First-principles data

crystal  space group  system  functional  remark  result
LaY4AlO9  Cm  -  SCAN  doubtful: it includes the strain energy of another functional's geometry  ΔEf -3.79 eV atom⁻¹
Cd3KLiO4  Cm, monoclinic  -  evGW@r2SCAN  -  calculated minimum direct energy gap 2.200 eV
AuIn2IrMg4  P-6m2, hexagonal  -  r2SCAN+SOC  -  N(E) within ~0.2 eV of EF 0.348 states/eV per atom
ordered BaZnGe0.5Sn0.5  P-6m2, hexagonal  uniaxial ε_[0001] = +3%, ε⊥ = 0  HSE06 hybrid DFT  -  N(E) within ~0.2 eV of EF 0.199 states/eV per atom
Co2NbPb  Fm-3m, cubic  lattice parameters set to NbCo2Sn values  DFT-LDA  -  N(E) within ~0.2 eV of EF 1.254 states/eV per atom; average band velocity magnitude at EF 1.665 10⁵ m/s; spin polarization P close to the Fermi level -49.59 %; maximum site-projected spin moment 0.549 μB
C3H5ClN2O  P21/c  -  DFT-LDA  doubtful  mh* (harmonic average over directions) 4.216 m0
GaAlBP3  Cm  -  DFT (PBEsol)  -  ΔEf -0.33 eV atom⁻¹
AlAuGe2V4  P-6m2, hexagonal  -  OFR2  -  mean atomic volume 14.4 A^3/atom
AlAsB3N3  Pmm2, orthorhombic  -  SCAN+rVV10  -  ΔEf -0.75 eV atom⁻¹
C2FeLu  P4/nmm, tetragonal  -  r2SCAN meta-GGA  -  mean atomic volume 11.1 A^3/atom
IrMoTa6W4  Imm2, orthorhombic  -  SevenNet-l3i5 (machine-learned potential)  without LO-TO splitting  top zone-centre optical mode 188 cm^-1
Co6TiW  Fm-3m, cubic  -  DFT-LDA  -  calculated energy gap 0.00 eV